Calculated properties

Within r2SCAN, from the optical spectrum, the Mg-Pd-Sn compound MgPd$_2$Sn$_2$ (space group P$\bar{4}$m2, tetragonal) is found to have a plasma energy of the free electrons of 6.18 eV.
α-thorium dicarbide (space group C2/c, monoclinic) was studied in r2SCAN, from the optical spectrum, where its plasma energy of the free electrons equals 5.89 eV.
Within r2SCAN, from the optical spectrum, ZrCuSiP (space group P4/nmm, tetragonal) (wavelength: 633, thickness: 10) is found to have a plasma energy of the free electrons of 3.26 eV.
Within r2SCAN, from the optical spectrum, strontium platinum antimonide (SrPtSb) (space group P$\bar{6}$m2, hexagonal) is found to have a plasma energy of the free electrons of 4.78 eV.
Within r2SCAN, from the optical spectrum, strontium titanium oxide (Sr$_2$Ti$_2$O$_5$) (space group P4$_2$/mmc, tetragonal) (wavelength: 633, thickness: 10) is found to have a plasma energy of the free electrons of 3.16 eV.
the Ca-Mg-Au compound CaMgAu (space group Pnma, orthorhombic) was studied in r2SCAN, from the optical spectrum, where its plasma energy of the free electrons equals 4.59 eV.
Within PBEsol, from the optical spectrum, palladium mercury selenide (Pd$_5$HgSe) (space group P4/mmm, tetragonal) (wavelength: 633, thickness: 10) is found to have a plasma energy of the free electrons of 3.01 eV.
yttrium zinc silicide (YZnSi) (space group P$\bar{6}$m2, hexagonal) (wavelength: 510, thickness: 10) was studied in r2SCAN+rVV10, from the optical spectrum, where its plasma energy of the free electrons equals 4.51 eV.
the Ca-Zn compound CaZn$_2$ (space group P6$_3$/mmc, hexagonal) was studied in r2SCAN, from the optical spectrum, where its plasma energy of the free electrons equals 4.66 eV.
KBaTa2O6 (space group Fm-3m) was studied in r2SCAN, from the optical spectrum, where its plasma energy of the free electrons equals 3.95 eV.
the Li-Ir-Al compound Li$_6$Ir$_7$Al$_{16}$ (space group Fm$\bar{3}$m, cubic) was studied in r2SCAN, from the optical spectrum, where its plasma energy of the free electrons equals 3.25 eV.
Sc$_4$NCl$_6$ (space group Pbam, orthorhombic) was studied in r2SCAN+rVV10, from the optical spectrum, where its plasma energy of the free electrons equals 1.76 eV.
Within r2SCAN, from the optical spectrum, the Li-Au-In-Sn compound Li$_4$Au$_2$InSn (space group I$\bar{4}$2d, tetragonal) is found to have a plasma energy of the free electrons of 6.02 eV.
Within r2SCAN, from the optical spectrum, thorium ruthenium silicide (ThRu$_3$Si$_2$) (space group P6/mmm, hexagonal) is found to have a plasma energy of the free electrons of 4.68 eV.
lithium nickel zinc silicide (Li$_6$NiZn$_2$Si$_3$) (space group I$\bar{4}$m2, tetragonal) was studied in r2SCAN, from the optical spectrum, where its plasma energy of the free electrons equals 4.42 eV.
MgPdAl2 (space group Cmcm) was studied in r2SCAN, from the optical spectrum, where its plasma energy of the free electrons equals 6.06 eV.
Within r2SCAN+rVV10, from the optical spectrum, the Ba-Cu compound BaCu (space group P6$_3$/mmc, hexagonal) is found to have a plasma energy of the free electrons of 2.88 eV.
the Lu-Ni-Ir compound Lu$_2$NiIr (space group Fm$\bar{3}$m, cubic) (wavelength: 633, thickness: 10) was studied in PBEsol, from the optical spectrum, where its plasma energy of the free electrons equals 5.57 eV.
Within PBEsol, from the optical spectrum, the Ba-Pt-Cu compound Ba$_2$PtCu (space group P6$_3$/mmc, hexagonal) (wavelength: 633, thickness: 10) is found to have a plasma energy of the free electrons of 3.06 eV.
the Lu-Th-Rh compound LuThRh$_6$ (space group Fm$\bar{3}$m, cubic) (wavelength: 633, thickness: 10) was studied in PBEsol, from the optical spectrum, where its plasma energy of the free electrons equals 5.48 eV.
the Lu-Y-Rh compound LuYRh$_2$ (space group Fm$\bar{3}$m, cubic) (wavelength: 633, thickness: 10) was studied in r2SCAN, from the optical spectrum, where its plasma energy of the free electrons equals 4.88 eV.
PbMo$_6$S$_8$ (lead molybdenum sulfide) (space group R$\bar{3}$, rhombohedral) (wavelength: 555, thickness: 200) was studied in r2SCAN, from the optical spectrum, where its plasma energy of the free electrons equals 1.30 eV.
Within r2SCAN+rVV10, from the optical spectrum, NaTa3S6 (space group R32) is found to have a plasma energy of the free electrons of 2.69 eV.
Within r2SCAN+rVV10, from the optical spectrum, barium lead iodide (BaPbI) (space group P4/nmm, tetragonal) is found to have a plasma energy of the free electrons of 4.63 eV.